Relaxed structures from a DFT study of interstitial N at the coincidence interface of Al3Sc(111) with N-terminated wurtzite AlN(000-1)

They can include metastable forms and reference structures, such as a clean host or a free molecule. Learned potentials proposed many of the starting structures, and made any amorphous part.

A periodic cell (Al133N53Sc27), relaxed in r2SCAN with the first 42 atoms held:
213
Lattice="11.5584 0 0 -5.7792 10.0099 0 0.4357 -1.8215 26.6868" pbc="T T T"
Al 9.463 2.091 21.524
N 1.896 -0.734 21.646
N 5.02 0.044 21.645
N 8.093 0.797 21.587
N -0.288 1.554 21.588
N 5.932 3.157 21.632
N -2.54 3.924 21.591
N 0.586 4.606 21.641
N 3.678 5.422 21.628
N -1.651 6.96 21.646
N 4.521 8.515 21.634
N 2.839 2.342 21.706
N 6.767 6.238 21.708
N 1.432 7.695 21.701
Al 0.093 -0.245 22.242
Al 3.24 0.523 22.241
Al 6.345 1.363 22.238
Al 4.173 3.673 22.249
Al -1.172 5.153 22.244
Al 1.919 5.875 22.246
Al 4.947 6.727 22.242
Al -3.413 7.491 22.241
Al -0.34 8.261 22.237
Al 8.54 -0.987 22.253
Al 1.031 2.829 22.266
Al 7.252 4.425 22.26
Al 2.216 -0.417 24.783
Al 5.123 -0.433 24.786
Al 5.075 4.538 24.823
Al 2.209 4.629 24.821
Al -2.12 7.066 24.789
Al 3.72 7.064 24.816
Al 8.05 -0.421 24.884
Al 10.939 -0.405 24.853
Al 6.552 2.018 24.858
Al 0.74 2.106 24.886
Sc 3.612 2.074 24.883
Al 7.989 4.525 24.888
Al -0.712 4.599 24.859
Sc 6.587 7.032 24.88
Sc 0.801 7.121 24.885
Sc 9.444 2.069 24.973
Al 3.246 2.212 0.537
Al 1.782 4.745 0.539
Al 4.684 4.708 0.52
Al 0.338 7.234 0.521
Al 6.117 7.206 0.539
Al -3.978 9.736 0.536
Al -1.105 9.727 0.538
Al 1.823 9.725 0.538
Al 4.701 9.733 0.523
Sc 0.376 2.244 0.577
Sc 6.139 2.186 0.576
Al 9.041 2.21 0.574
Al -1.099 4.745 0.575
Al 7.557 4.708 0.575
Sc -2.571 7.235 0.579
Sc 3.242 7.226 0.579
Sc 3.249 0.548 2.917
Al 6.142 0.541 2.922
Sc 9.035 0.54 2.918
Al 0.365 0.551 2.924
Al 4.696 3.041 2.921
Al 7.585 3.044 2.94
Al -1.082 3.054 2.94
Al 1.805 3.055 2.917
Sc 6.125 5.547 2.916
Al -2.537 5.553 2.939
Sc 0.363 5.563 2.914
Al 3.247 5.555 2.922
Al -3.983 8.053 2.92
Al -1.089 8.059 2.923
Al 1.808 8.057 2.928
Al 4.693 8.05 2.927
Al 1.809 1.382 5.282
Al 4.709 1.387 5.286
Al 7.599 1.366 5.296
Al 10.48 1.368 5.298
Al 0.375 3.893 5.289
Sc 3.255 3.883 5.27
Al 6.141 3.888 5.3
Sc 9.035 3.88 5.327
Al -1.072 6.38 5.282
Al 1.818 6.387 5.299
Al 4.7 6.383 5.308
Al 7.574 6.378 5.287
Al -2.525 8.882 5.282
Sc 0.364 8.887 5.292
Al 3.259 8.881 5.298
Sc 6.149 8.879 5.285
Al 10.493 -0.269 7.65
Sc 0.382 2.256 7.645
Sc -2.557 7.173 7.617
Al 0.37 7.166 7.624
Al 1.858 -0.255 7.661
Al 4.646 -0.284 7.689
Al 7.581 -0.308 7.68
Al 3.294 2.175 7.651
Sc 6.205 2.193 7.653
Al 9.061 2.21 7.699
Al -1.065 4.705 7.694
Al 1.864 4.689 7.684
Al 4.731 4.704 7.668
Al 7.586 4.717 7.707
Sc 3.257 7.214 7.702
Al 6.15 7.252 7.688
Al -1.175 8.022 9.819
Al 0.543 0.648 9.885
Al 4.751 2.891 9.912
Al 6.063 0.387 9.963
Al 2.059 2.971 10.03
Al 3.357 5.513 10.035
Al 4.707 8.142 10.038
Sc 8.998 0.535 10.07
Al -1.07 3.022 10.103
Al 7.609 3.041 10.148
Sc 0.421 5.444 10.102
Al -2.487 5.494 10.062
Sc 6.238 5.702 10.133
Al 1.723 8.008 10.077
Al -3.866 8.374 10.098
N -2.188 8.539 11.438
Sc 3.206 0.587 11.938
Sc -0.202 8.382 12.245
Sc 11.497 -0.441 12.299
Al 6.288 1.575 12.332
Al 0.765 2.817 12.347
Sc 3.862 3.86 12.296
Al -3.337 7.2 12.32
Al 9.351 2.22 12.435
Al 7.441 4.423 12.442
Al -1.288 4.933 12.435
Al 1.952 6.181 12.426
Al 4.747 6.667 12.432
Al 2.94 8.872 12.436
N 3.213 0.556 14.161
N -3.425 7.458 14.232
N 6.347 1.345 14.282
N 0.969 2.872 14.297
N -0.335 8.264 14.341
N 8.537 -0.978 14.388
N 0.107 -0.232 14.376
N 9.432 2.073 14.368
N 4.086 3.645 14.36
N 7.227 4.41 14.361
N -1.212 5.164 14.366
N 1.875 5.96 14.368
N 5.001 6.711 14.378
Al 1.918 -0.734 14.791
Al 4.978 0.066 14.799
Al 2.761 2.325 14.802
Al 5.872 3.14 14.842
Al 6.776 6.208 14.844
Al -1.651 6.968 14.85
Al 8.102 0.808 14.877
Al -0.345 1.567 14.867
Al -2.554 3.878 14.878
Al 0.563 4.667 14.859
Al 3.654 5.445 14.889
Al 1.429 7.75 14.886
Al 4.54 8.497 14.888
N 1.917 -0.742 16.713
N 4.991 0.057 16.719
N 2.774 2.328 16.718
N 5.89 3.127 16.749
N 6.79 6.217 16.747
N 8.108 0.818 16.805
N -0.338 1.582 16.794
N -2.551 3.88 16.806
N 0.569 4.652 16.764
N 3.664 5.432 16.787
N -1.669 6.973 16.751
N 1.433 7.737 16.78
N 4.549 8.503 16.783
Al 8.548 -1.004 17.298
Al 0.129 -0.24 17.258
Al 3.222 0.551 17.286
Al 6.312 1.336 17.283
Al 9.448 2.091 17.339
Al 1.023 2.862 17.286
Al 4.103 3.623 17.275
Al 7.213 4.421 17.282
Al -1.203 5.182 17.283
Al 1.887 5.944 17.31
Al 5.008 6.71 17.303
Al -3.438 7.482 17.3
Al -0.34 8.267 17.282
N 8.54 -1.019 19.197
N 0.134 -0.25 19.168
N 3.225 0.55 19.195
N 6.307 1.332 19.18
N 1.052 2.855 19.187
N 4.12 3.625 19.187
N 7.211 4.44 19.186
N -1.192 5.194 19.183
N 1.89 5.934 19.21
N 5.006 6.713 19.205
N -3.437 7.479 19.205
N -0.331 8.262 19.196
N 9.456 2.091 19.333
Al 1.904 -0.741 19.745
Al 4.995 0.04 19.744
Al 8.037 0.74 19.683
Al -0.219 1.539 19.68
Al 5.897 3.139 19.738
Al -2.571 3.995 19.683
Al 0.578 4.641 19.747
Al 3.673 5.423 19.733
Al -1.653 6.979 19.743
Al 4.548 8.503 19.737
Al 2.821 2.347 19.772
Al 6.768 6.226 19.774
Al 1.432 7.71 19.767

A periodic cell (Al133N53Sc27), relaxed in r2SCAN with the first 42 atoms held:
213
Lattice="11.5584 0 0 -5.7792 10.0099 0 0.4357 -1.8215 26.6868" pbc="T T T"
Al 9.463 2.091 21.524
N 1.896 -0.734 21.646
N 5.02 0.044 21.645
N 8.093 0.797 21.587
N -0.288 1.554 21.588
N 5.932 3.157 21.632
N -2.54 3.924 21.591
N 0.586 4.606 21.641
N 3.678 5.422 21.628
N -1.651 6.96 21.646
N 4.521 8.515 21.634
N 2.839 2.342 21.706
N 6.767 6.238 21.708
N 1.432 7.695 21.701
Al 0.093 -0.245 22.242
Al 3.24 0.523 22.241
Al 6.345 1.363 22.238
Al 4.173 3.673 22.249
Al -1.172 5.153 22.244
Al 1.919 5.875 22.246
Al 4.947 6.727 22.242
Al -3.413 7.491 22.241
Al -0.34 8.261 22.237
Al 8.54 -0.987 22.253
Al 1.031 2.829 22.266
Al 7.252 4.425 22.26
Al 2.216 -0.417 24.783
Al 5.123 -0.433 24.786
Al 5.075 4.538 24.823
Al 2.209 4.629 24.821
Al -2.12 7.066 24.789
Al 3.72 7.064 24.816
Al 8.05 -0.421 24.884
Al 10.939 -0.405 24.853
Al 6.552 2.018 24.858
Al 0.74 2.106 24.886
Sc 3.612 2.074 24.883
Al 7.989 4.525 24.888
Al -0.712 4.599 24.859
Sc 6.587 7.032 24.88
Sc 0.801 7.121 24.885
Sc 9.444 2.069 24.973
Al 3.227 2.21 0.537
Al 1.765 4.742 0.54
Al 4.665 4.706 0.524
Al 0.319 7.231 0.52
Al 6.098 7.202 0.54
Al -3.996 9.734 0.537
Al -1.123 9.725 0.537
Al 1.804 9.724 0.537
Al 4.683 9.731 0.52
Sc 0.359 2.241 0.577
Sc 6.12 2.185 0.575
Al 9.023 2.208 0.573
Al -1.117 4.742 0.578
Al 7.537 4.706 0.575
Sc -2.591 7.232 0.58
Sc 3.223 7.223 0.578
Al 0.33 0.545 2.923
Sc 3.215 0.543 2.917
Al 6.108 0.54 2.917
Sc 9.001 0.534 2.914
Al 4.661 3.038 2.923
Al 7.552 3.041 2.938
Al -1.115 3.051 2.939
Al 1.773 3.054 2.919
Al -2.57 5.55 2.942
Sc 6.095 5.546 2.919
Sc 0.327 5.563 2.916
Al 3.211 5.552 2.928
Al 4.66 8.047 2.927
Al -4.017 8.051 2.922
Al -1.128 8.054 2.923
Al 1.774 8.051 2.922
Al 1.76 1.377 5.281
Al 4.659 1.371 5.282
Al 7.549 1.357 5.287
Al 10.426 1.367 5.284
Al 0.323 3.891 5.287
Sc 3.201 3.875 5.283
Al 6.091 3.878 5.296
Sc 8.987 3.876 5.327
Al -1.117 6.378 5.301
Al 1.763 6.377 5.309
Al 4.647 6.377 5.298
Al 7.529 6.375 5.299
Al -2.566 8.869 5.287
Sc 0.322 8.878 5.271
Al 3.208 8.871 5.298
Sc 6.101 8.88 5.294
Al 10.388 -0.275 7.627
Sc 6.129 2.167 7.64
Sc 0.299 2.254 7.619
Al 4.667 4.685 7.647
Al 1.798 -0.254 7.692
Al 4.603 -0.312 7.653
Al 7.496 -0.332 7.685
Al 3.215 2.147 7.657
Al 8.975 2.196 7.693
Al -1.119 4.708 7.708
Al 1.793 4.685 7.687
Al 7.53 4.684 7.701
Sc -2.615 7.167 7.657
Al 0.296 7.189 7.668
Sc 3.208 7.209 7.701
Al 6.09 7.224 7.681
Al 0.343 0.633 9.825
Al 4.654 2.827 9.876
Al -1.285 8.076 9.919
Al 5.913 0.361 10.029
Al 3.285 5.491 10.034
Al 1.685 7.972 10.033
Al -4.112 8.191 9.965
Sc 8.872 0.537 10.105
Al 1.993 2.787 10.102
Al -1.189 3.031 10.06
Al 7.518 3.033 10.097
Sc 0.408 5.382 10.133
Sc 6.112 5.57 10.069
Al 4.663 8.141 10.082
Al -2.58 5.521 10.156
N 1.3 1.246 11.446
Sc 3.282 0.561 11.936
Sc 0.17 -0.387 12.256
Al 0.72 2.907 12.334
Sc 4.02 3.897 12.286
Al -3.17 7.408 12.314
Sc 0.01 8.369 12.295
Al 6.454 1.536 12.352
Al 9.301 2.261 12.442
Al 7.408 4.409 12.429
Al -1.288 4.959 12.443
Al 1.987 6.194 12.433
Al 4.793 6.654 12.425
Al 2.962 8.861 12.438
N 3.255 0.563 14.161
N 6.389 1.341 14.305
N 0.985 2.855 14.252
N -3.408 7.471 14.254
N 8.6 -0.975 14.389
N 0.141 -0.216 14.363
N 9.457 2.085 14.375
N 4.117 3.649 14.355
N 7.241 4.429 14.359
N -1.199 5.171 14.363
N 1.908 5.942 14.378
N 5.031 6.729 14.367
N -0.294 8.273 14.358
Al 1.95 -0.721 14.8
Al 5.013 0.07 14.806
Al 2.788 2.332 14.787
Al 5.902 3.139 14.843
Al 0.583 4.662 14.849
Al 6.803 6.223 14.846
Al -1.625 6.981 14.84
Al 8.143 0.807 14.887
Al -0.329 1.569 14.874
Al -2.541 3.889 14.878
Al 3.686 5.448 14.887
Al 1.481 7.743 14.882
Al 4.592 8.513 14.892
N 1.937 -0.732 16.719
N 5.011 0.061 16.725
N 2.788 2.335 16.706
N -1.648 6.976 16.748
N 8.134 0.816 16.812
N -0.318 1.586 16.796
N 5.91 3.13 16.75
N -2.537 3.885 16.806
N 0.585 4.646 16.754
N 3.69 5.435 16.785
N 6.807 6.222 16.751
N 1.461 7.738 16.776
N 4.578 8.507 16.788
Al 8.574 -1.005 17.3
Al 0.151 -0.235 17.268
Al 3.242 0.558 17.286
Al 6.333 1.338 17.283
Al 9.465 2.096 17.341
Al 1.042 2.863 17.291
Al 4.122 3.625 17.271
Al 7.228 4.426 17.284
Al -1.187 5.185 17.279
Al 1.906 5.942 17.302
Al 5.029 6.713 17.307
Al -3.417 7.487 17.296
Al -0.317 8.268 17.276
N 8.552 -1.02 19.199
N 0.145 -0.247 19.173
N 3.236 0.555 19.195
N 6.319 1.334 19.181
N 1.063 2.857 19.189
N 4.13 3.626 19.185
N 7.221 4.442 19.188
N -1.181 5.195 19.181
N 1.9 5.933 19.204
N 5.016 6.714 19.208
N -3.425 7.482 19.203
N -0.318 8.263 19.193
N 9.467 2.093 19.334
Al 1.915 -0.739 19.745
Al 5.006 0.041 19.742
Al 8.047 0.74 19.681
Al -0.21 1.541 19.683
Al 5.907 3.14 19.738
Al -2.561 3.998 19.683
Al 0.586 4.643 19.747
Al 3.682 5.423 19.732
Al -1.643 6.981 19.741
Al 4.558 8.504 19.739
Al 2.831 2.348 19.774
Al 6.779 6.229 19.775
Al 1.442 7.709 19.765

A periodic cell (Al133N53Sc27), relaxed in r2SCAN with the first 42 atoms held:
213
Lattice="11.5584 0 0 -5.7792 10.0099 0 0.4357 -1.8215 26.6868" pbc="T T T"
Al 9.463 2.091 21.524
N 1.896 -0.734 21.646
N 5.02 0.044 21.645
N 8.093 0.797 21.587
N -0.288 1.554 21.588
N 5.932 3.157 21.632
N -2.54 3.924 21.591
N 0.586 4.606 21.641
N 3.678 5.422 21.628
N -1.651 6.96 21.646
N 4.521 8.515 21.634
N 2.839 2.342 21.706
N 6.767 6.238 21.708
N 1.432 7.695 21.701
Al 0.093 -0.245 22.242
Al 3.24 0.523 22.241
Al 6.345 1.363 22.238
Al 4.173 3.673 22.249
Al -1.172 5.153 22.244
Al 1.919 5.875 22.246
Al 4.947 6.727 22.242
Al -3.413 7.491 22.241
Al -0.34 8.261 22.237
Al 8.54 -0.987 22.253
Al 1.031 2.829 22.266
Al 7.252 4.425 22.26
Al 2.216 -0.417 24.783
Al 5.123 -0.433 24.786
Al 5.075 4.538 24.823
Al 2.209 4.629 24.821
Al -2.12 7.066 24.789
Al 3.72 7.064 24.816
Al 8.05 -0.421 24.884
Al 10.939 -0.405 24.853
Al 6.552 2.018 24.858
Al 0.74 2.106 24.886
Sc 3.612 2.074 24.883
Al 7.989 4.525 24.888
Al -0.712 4.599 24.859
Sc 6.587 7.032 24.88
Sc 0.801 7.121 24.885
Sc 9.444 2.069 24.973
Al 3.234 2.226 0.539
Al 4.672 4.721 0.521
Al 1.771 4.759 0.541
Al 0.327 7.247 0.525
Al 6.105 7.218 0.539
Al -3.991 9.75 0.537
Al -1.117 9.741 0.536
Al 1.809 9.739 0.539
Al 4.689 9.747 0.519
Sc 6.126 2.2 0.576
Al 9.029 2.225 0.575
Sc 0.365 2.259 0.578
Al 7.544 4.721 0.574
Al -1.109 4.758 0.577
Sc -2.583 7.248 0.579
Sc 3.229 7.24 0.578
Al 0.344 0.578 2.922
Sc 3.226 0.574 2.918
Al 6.122 0.567 2.92
Sc 9.018 0.563 2.917
Al -1.103 3.08 2.941
Al 1.787 3.082 2.921
Al 4.671 3.07 2.923
Al 7.564 3.069 2.938
Al -2.558 5.577 2.94
Sc 0.34 5.588 2.919
Al 3.224 5.58 2.929
Sc 6.106 5.576 2.915
Al -4.002 8.079 2.918
Al -1.113 8.084 2.925
Al 1.787 8.082 2.928
Al 4.671 8.076 2.921
Al 1.768 1.416 5.286
Al 4.676 1.413 5.284
Al 7.572 1.401 5.287
Al 10.445 1.405 5.302
Al 0.342 3.929 5.298
Sc 3.226 3.912 5.292
Al 6.115 3.923 5.284
Sc 9.006 3.915 5.328
Al -1.102 6.423 5.297
Al 1.783 6.424 5.299
Al 4.663 6.423 5.298
Al 7.543 6.419 5.291
Al -2.557 8.917 5.283
Sc 0.34 8.926 5.285
Al 3.226 8.921 5.307
Sc 6.113 8.918 5.271
Sc 6.168 2.237 7.621
Al 4.713 4.776 7.625
Sc -2.602 7.242 7.647
Al 0.31 7.251 7.649
Al 7.527 -0.272 7.686
Al 1.793 -0.205 7.653
Al 4.614 -0.236 7.66
Al 10.443 -0.226 7.669
Al 3.245 2.194 7.69
Al 9.004 2.24 7.708
Sc 0.321 2.306 7.653
Al 1.8 4.747 7.68
Al -1.121 4.771 7.699
Al 7.56 4.763 7.696
Sc 3.226 7.251 7.7
Al 6.109 7.308 7.685
Al 4.743 3.007 9.825
Al 0.438 0.697 9.915
Al -1.298 8.185 9.89
Al 1.955 3.085 9.966
Al 1.704 8.04 10.032
Al 4.651 8.193 10.036
Al -4.064 8.34 10.027
Al 5.786 0.502 10.097
Sc 8.819 0.578 10.135
Al -1.117 3.095 10.15
Al 7.585 3.132 10.064
Al 3.306 5.528 10.077
Al -2.539 5.597 10.102
Sc 0.359 5.555 10.069
Sc 6.178 5.68 10.104
N 4.805 1.885 11.453
Sc 3.224 0.508 11.936
Sc 3.938 3.676 12.246
Sc 0.048 -0.552 12.307
Al 6.534 1.521 12.332
Al 0.813 2.661 12.33
Al -3.293 7.283 12.329
Sc -0.024 8.231 12.286
Al 9.333 2.243 12.447
Al 7.483 4.449 12.431
Al -1.272 4.996 12.428
Al 1.951 6.162 12.425
Al 4.775 6.647 12.426
Al 2.959 8.827 12.444
N 3.24 0.525 14.161
N 6.365 1.341 14.254
N 0.987 2.836 14.278
N 4.114 3.615 14.342
N -3.431 7.439 14.273
N 0.127 -0.255 14.38
N 9.456 2.072 14.37
N 7.241 4.402 14.359
N -1.188 5.152 14.359
N 1.908 5.909 14.367
N 5.002 6.676 14.368
N -0.305 8.247 14.352
N 2.788 9.018 14.399
Al 1.937 -0.752 14.806
Al 5.005 0.047 14.79
Al 2.782 2.299 14.796
Al 5.896 3.128 14.85
Al -1.639 6.958 14.84
Al 8.127 0.796 14.873
Al -0.33 1.543 14.865
Al -2.537 3.875 14.876
Al 0.583 4.633 14.851
Al 3.674 5.399 14.892
Al 6.782 6.19 14.852
Al 1.468 7.716 14.881
Al 4.56 8.474 14.888
N 1.931 -0.751 16.724
N 5.011 0.047 16.713
N 2.788 2.314 16.712
N -1.656 6.959 16.748
N 8.12 0.807 16.799
N -0.327 1.567 16.793
N 5.904 3.112 16.751
N -2.54 3.872 16.804
N 0.58 4.63 16.758
N 3.679 5.409 16.789
N 6.794 6.202 16.756
N 1.452 7.715 16.775
N 4.565 8.484 16.784
Al 8.562 -1.018 17.292
Al 0.141 -0.254 17.262
Al 3.239 0.539 17.286
Al 6.326 1.323 17.287
Al 9.46 2.082 17.335
Al 1.035 2.845 17.286
Al 4.116 3.606 17.28
Al 7.224 4.41 17.285
Al -1.19 5.171 17.281
Al 1.899 5.923 17.307
Al 5.016 6.693 17.309
Al -3.426 7.469 17.296
Al -0.324 8.252 17.272
N 8.546 -1.026 19.193
N 0.14 -0.258 19.17
N 3.234 0.543 19.195
N 6.316 1.324 19.181
N 1.06 2.846 19.187
N 4.127 3.616 19.19
N 7.218 4.432 19.188
N -1.184 5.186 19.181
N 1.897 5.924 19.207
N 5.01 6.705 19.21
N -3.43 7.471 19.203
N -0.323 8.255 19.19
N 9.462 2.085 19.331
Al 1.91 -0.748 19.743
Al 5.003 0.032 19.744
Al 8.045 0.733 19.683
Al -0.214 1.532 19.681
Al 5.904 3.132 19.74
Al -2.564 3.99 19.682
Al 0.584 4.633 19.747
Al 3.678 5.415 19.734
Al -1.646 6.974 19.741
Al 4.553 8.497 19.737
Al 2.827 2.338 19.774
Al 6.774 6.221 19.774
Al 1.438 7.702 19.765

A periodic cell (Al133N53Sc27), relaxed in r2SCAN with the first 42 atoms held:
213
Lattice="11.5584 0 0 -5.7792 10.0099 0 0.4357 -1.8215 26.6868" pbc="T T T"
Al 9.463 2.091 21.524
N 1.896 -0.734 21.646
N 5.02 0.044 21.645
N 8.093 0.797 21.587
N -0.288 1.554 21.588
N 5.932 3.157 21.632
N -2.54 3.924 21.591
N 0.586 4.606 21.641
N 3.678 5.422 21.628
N -1.651 6.96 21.646
N 4.521 8.515 21.634
N 2.839 2.342 21.706
N 6.767 6.238 21.708
N 1.432 7.695 21.701
Al 0.093 -0.245 22.242
Al 3.24 0.523 22.241
Al 6.345 1.363 22.238
Al 4.173 3.673 22.249
Al -1.172 5.153 22.244
Al 1.919 5.875 22.246
Al 4.947 6.727 22.242
Al -3.413 7.491 22.241
Al -0.34 8.261 22.237
Al 8.54 -0.987 22.253
Al 1.031 2.829 22.266
Al 7.252 4.425 22.26
Al 2.216 -0.417 24.783
Al 5.123 -0.433 24.786
Al 5.075 4.538 24.823
Al 2.209 4.629 24.821
Al -2.12 7.066 24.789
Al 3.72 7.064 24.816
Al 8.05 -0.421 24.884
Al 10.939 -0.405 24.853
Al 6.552 2.018 24.858
Al 0.74 2.106 24.886
Sc 3.612 2.074 24.883
Al 7.989 4.525 24.888
Al -0.712 4.599 24.859
Sc 6.587 7.032 24.88
Sc 0.801 7.121 24.885
Sc 9.444 2.069 24.973
Al 3.229 2.209 0.534
Al 1.766 4.743 0.537
Al 4.668 4.705 0.52
Al 0.322 7.231 0.519
Al 6.1 7.201 0.536
Al -3.994 9.733 0.535
Al -1.122 9.725 0.533
Al 1.806 9.723 0.536
Al 4.684 9.731 0.517
Sc 0.36 2.242 0.577
Sc 6.122 2.183 0.574
Al 9.024 2.209 0.571
Al -1.114 4.741 0.575
Al 7.539 4.705 0.571
Sc -2.588 7.231 0.576
Sc 3.225 7.223 0.574
Al 0.335 0.546 2.918
Sc 3.22 0.542 2.912
Al 6.113 0.537 2.916
Sc 9.007 0.535 2.91
Al -1.111 3.049 2.94
Al 4.666 3.036 2.919
Al 7.555 3.037 2.937
Al 1.777 3.051 2.913
Al -2.569 5.546 2.936
Al 3.216 5.55 2.916
Sc 6.096 5.542 2.912
Sc 0.332 5.559 2.913
Al -4.011 8.047 2.913
Al 4.663 8.045 2.916
Al -1.119 8.054 2.917
Al 1.78 8.052 2.921
Al 1.761 1.375 5.276
Al 4.662 1.372 5.286
Al 7.553 1.359 5.286
Al 10.433 1.361 5.295
Al 0.329 3.887 5.288
Sc 3.21 3.876 5.264
Al 6.096 3.876 5.294
Sc 8.989 3.871 5.324
Al -1.114 6.374 5.285
Al 1.772 6.379 5.289
Al 4.652 6.379 5.287
Al 7.526 6.366 5.284
Al -2.569 8.868 5.276
Sc 0.326 8.883 5.275
Al 3.214 8.88 5.292
Sc 6.102 8.871 5.267
Al 1.792 -0.265 7.635
Al 10.45 -0.276 7.65
Al 3.234 2.151 7.641
Sc 0.322 2.25 7.649
Al 4.683 4.707 7.633
Sc -2.629 7.15 7.618
Al 0.304 7.166 7.623
Al 4.599 -0.324 7.692
Al 7.531 -0.322 7.663
Sc 6.143 2.168 7.652
Al 8.993 2.193 7.694
Al -1.122 4.693 7.69
Al 1.811 4.686 7.67
Al 7.537 4.686 7.713
Sc 3.21 7.217 7.678
Al 6.094 7.245 7.675
Al 4.664 2.995 9.833
Al -1.223 7.928 9.807
Al 0.461 0.645 9.9
Al 5.912 0.36 9.994
Al 2.009 2.946 10.017
Al 3.295 5.522 10.004
Al 1.689 8.004 10.026
Al 4.665 8.142 10.036
Al -4.029 8.307 10.019
Sc 8.918 0.537 10.08
Al -1.143 3.03 10.1
Sc 0.398 5.413 10.088
Al -2.552 5.498 10.105
Sc 6.153 5.64 10.11
Al 7.491 2.995 10.182
N 5.256 0.373 11.805
Sc 3.217 0.57 11.971
Sc 0.068 -0.57 12.305
Al 0.754 2.783 12.344
Sc 3.798 3.898 12.262
Al -3.225 7.327 12.327
Sc -0.101 8.378 12.257
Al 6.647 1.42 12.42
Al 9.4 2.229 12.449
Al 7.478 4.465 12.438
Al -1.259 4.999 12.438
Al 1.946 6.18 12.429
Al 4.748 6.639 12.432
Al 2.945 8.877 12.455
N 3.232 0.562 14.189
N 6.414 1.365 14.324
N 0.992 2.872 14.291
N 4.119 3.638 14.325
N -3.422 7.466 14.271
N 8.578 -0.974 14.415
N 0.133 -0.233 14.378
N 9.471 2.084 14.38
N 7.248 4.425 14.353
N -1.192 5.174 14.366
N 1.889 5.955 14.379
N 5.015 6.714 14.373
N -0.305 8.274 14.354
Al 1.941 -0.727 14.812
Al 5.01 0.079 14.79
Al 2.786 2.33 14.801
Al 5.902 3.15 14.845
Al 6.791 6.216 14.85
Al -1.632 6.983 14.843
Al 8.156 0.813 14.916
Al -0.314 1.564 14.87
Al -2.532 3.889 14.879
Al 0.58 4.665 14.863
Al 3.672 5.438 14.881
Al 1.457 7.752 14.892
Al 4.569 8.499 14.901
N 1.933 -0.735 16.73
N 5.013 0.065 16.718
N 2.793 2.338 16.718
N 8.137 0.821 16.83
N -0.317 1.583 16.799
N 5.905 3.136 16.752
N -2.536 3.885 16.807
N 0.581 4.651 16.767
N 3.68 5.429 16.781
N 6.801 6.217 16.754
N -1.653 6.977 16.752
N 1.453 7.739 16.786
N 4.572 8.502 16.795
Al 8.569 -1.006 17.306
Al 0.147 -0.238 17.27
Al 3.243 0.558 17.285
Al 6.33 1.342 17.282
Al 9.472 2.099 17.348
Al 1.041 2.864 17.29
Al 4.12 3.626 17.281
Al 7.228 4.426 17.287
Al -1.189 5.189 17.284
Al 1.901 5.943 17.307
Al 5.022 6.707 17.308
Al -3.423 7.485 17.298
Al -0.324 8.272 17.278
N 8.55 -1.02 19.203
N 0.142 -0.248 19.176
N 3.235 0.554 19.196
N 6.317 1.335 19.181
N 1.062 2.856 19.191
N 4.129 3.627 19.191
N 7.221 4.442 19.19
N -1.183 5.196 19.185
N 1.899 5.934 19.209
N 5.013 6.712 19.209
N -3.429 7.48 19.206
N -0.322 8.265 19.195
N 9.467 2.095 19.339
Al 1.913 -0.74 19.744
Al 5.004 0.042 19.743
Al 8.046 0.741 19.68
Al -0.21 1.541 19.683
Al 5.906 3.141 19.739
Al -2.562 3.999 19.685
Al 0.586 4.642 19.746
Al 3.68 5.423 19.735
Al -1.645 6.982 19.742
Al 4.556 8.503 19.738
Al 2.829 2.348 19.773
Al 6.777 6.228 19.774
Al 1.439 7.71 19.766
